| Crystal | Symmetry | Case | Functional | Surface energy γ [J m⁻²] |
|---|---|---|---|---|
| LuPt2B | P6222 | (0001) surface | r2SCAN | 1.91 |